DFT results

According to r2SCAN, Hf4 Ir3 Ru1 [I4/mmm] has a unscreened plasma energy of free electrons of 4.13 eV, a least unscreened plasma energy over polarisations of 3.88 eV, a lowest plasmon of 15.79 eV, a sunlight absorbed by an opaque piece of 42 %, a daylight through a 10 nm film of 30 % and a width of hyperbolic range of 0.00 eV.
According to r2SCAN, Cu6 Pd1 Rh1 [P4/mmm] has a unscreened plasma energy of free electrons of 5.45 eV, a plasmonic quality −ε1/ε2 at 633 nm of 0.47, a sunlight absorbed by an opaque piece of 33 %, a daylight through a 10 nm film of 26 %, a width of hyperbolic range of 0.00 eV and a mean interband ε2 from 800 to 2500 nm of 31.
According to r2SCAN, B4 Mo1 V1 [Immm] has a unscreened plasma energy of free electrons of 5.74 eV, a least unscreened plasma energy over polarisations of 5.37 eV, a plasmonic quality −ε1/ε2 at 633 nm of 1.0, a sunlight absorbed by an opaque piece of 28 %, a daylight through a 10 nm film of 26 % and a width of hyperbolic range of 0.00 eV.
At the r2SCAN level, Sr3Pt4In2 [C2/m] shows a unscreened plasma energy of free electrons of 3.91 eV, a least unscreened plasma energy over polarisations of 2.27 eV, a lowest plasmon of 10.95 eV, a plasmonic quality −ε1/ε2 at 633 nm of 0.53, a sunlight absorbed by an opaque piece of 42 % and a daylight through a 10 nm film of 45 %.
According to r2SCAN, Al3 La2 Pd4 [Cmce] has a unscreened plasma energy of free electrons of 2.43 eV, a least unscreened plasma energy over polarisations of 2.24 eV, a lowest plasmon of 12.88 eV, a plasmonic quality −ε1/ε2 at 633 nm of 0.18, a sunlight absorbed by an opaque piece of 41 % and a daylight through a 10 nm film of 29 %.
According to r2SCAN, Cu6 Ga1 Sc12 [Im-3] has a unscreened plasma energy of free electrons of 1.66 eV, a lowest plasmon of 13.13 eV, a plasmonic quality −ε1/ε2 at 633 nm of 0.35, a sunlight absorbed by an opaque piece of 41 %, a daylight through a 10 nm film of 28 % and a mean interband ε2 from 800 to 2500 nm of 45.
At the r2SCAN level, Ag3 Ca3 Pd2 [P-62m] shows a unscreened plasma energy of free electrons of 5.13 eV, a least unscreened plasma energy over polarisations of 4.47 eV, a lowest plasmon of 7.99 eV, a plasmonic quality −ε1/ε2 at 633 nm of 0.34, a sunlight absorbed by an opaque piece of 37 % and a daylight through a 10 nm film of 39 %.
According to r2SCAN, Ga8 In6 Sn1 [R-3] has a unscreened plasma energy of free electrons of 7.12 eV, a least unscreened plasma energy over polarisations of 6.89 eV, a lowest plasmon of 12.38 eV, a plasmonic quality −ε1/ε2 at 633 nm of 1.2, a sunlight absorbed by an opaque piece of 20 % and a daylight through a 10 nm film of 15 %.
According to r2SCAN, Al1 Ga2 Zn9 [P4/mmm] has a unscreened plasma energy of free electrons of 10.87 eV, a least unscreened plasma energy over polarisations of 10.44 eV, a lowest plasmon of 13.05 eV, a plasmonic quality −ε1/ε2 at 633 nm of 2.6, a sunlight absorbed by an opaque piece of 10 % and a daylight through a 10 nm film of 17 %.
At the r2SCAN level, C5 Ti8 [R-3m] shows a unscreened plasma energy of free electrons of 2.12 eV, a least unscreened plasma energy over polarisations of 1.95 eV, a lowest plasmon of 18.37 eV, a sunlight absorbed by an opaque piece of 50 %, a daylight through a 10 nm film of 32 % and a width of hyperbolic range of 0.00 eV.
At the r2SCAN+rVV10 level, m-TaS<sub>3</sub> shows a unscreened plasma energy of free electrons of 2.08 eV, a least unscreened plasma energy over polarisations of 0.23 eV, a lowest plasmon of 0.98 eV, an interband onset of 0.98 eV, a width of clear window above plasmon of 0.01 eV and a sunlight absorbed by an opaque piece of 67 %.
According to r2SCAN, As1 C1 Nb1 V1 [P-3m1] has a unscreened plasma energy of free electrons of 4.35 eV, a least unscreened plasma energy over polarisations of 4.11 eV, a lowest plasmon of 21.14 eV, a plasmonic quality −ε1/ε2 at 633 nm of 0.08, a sunlight absorbed by an opaque piece of 43 % and a daylight through a 10 nm film of 24 %.
At the r2SCAN level, Pd2CuGe4 [R-3m] shows a unscreened plasma energy of free electrons of 6.39 eV, a least unscreened plasma energy over polarisations of 5.50 eV, a lowest plasmon of 16.55 eV, a plasmonic quality −ε1/ε2 at 633 nm of 0.49, a sunlight absorbed by an opaque piece of 27 % and a daylight through a 10 nm film of 20 %.
At the r2SCAN level, Mg2 Rh3 Ti1 [P4/mmm] shows a unscreened plasma energy of free electrons of 4.41 eV, a lowest plasmon of 8.51 eV, a plasmonic quality −ε1/ε2 at 633 nm of 0.11, a sunlight absorbed by an opaque piece of 41 %, a daylight through a 10 nm film of 28 % and a width of hyperbolic range of 0.00 eV.
According to r2SCAN, Pt3 Sc2 Zn2 [C2/m] has a unscreened plasma energy of free electrons of 4.36 eV, a least unscreened plasma energy over polarisations of 3.66 eV, a lowest plasmon of 11.67 eV, a plasmonic quality −ε1/ε2 at 633 nm of 0.18, a sunlight absorbed by an opaque piece of 43 % and a daylight through a 10 nm film of 29 %.
At the r2SCAN level, ScHf2Ni2 [P4/mbm] shows a unscreened plasma energy of free electrons of 2.70 eV, a lowest plasmon of 14.78 eV, a plasmonic quality −ε1/ε2 at 633 nm of 0.37, a sunlight absorbed by an opaque piece of 40 %, a daylight through a 10 nm film of 28 % and a width of hyperbolic range of 0.00 eV.